DFT results

Formula & Symmetry & Case & Functional & Remark & Defect formation enthalpy ΔH$_f$ [eV] \\
\hline
VS$_2$N$_3$Br$_2$ & P$\bar{1}$, triclinic & neutral S antisite on the N site (site 2 of 3), 32-atom supercell, elemental reference states & rVV10 & - & 0.16 \\
AgCu$_5$P & P4/mmm, tetragonal & neutral Cu vacancy defect (12-fold site), 28-atom supercell, elemental reference states & DFT-HSE06 & doubtful: it includes the strain energy of another functional's geometry & 1.03 \\
ZrIBr$_2$ & Amm2, orthorhombic & neutral Br vacancy defect (site 3 of 3), 32-atom supercell, elemental reference states & vdW-DF2 & doubtful: it includes the strain energy of another functional's geometry & 3.47 \\
HgZnSeTe & P1, triclinic & neutral Se vacancy defect (next to 2 Hg and 2 Zn), 32-atom supercell, elemental reference states & DFT (LDA) & doubtful: it includes the strain energy of another functional's geometry & 2.46 \\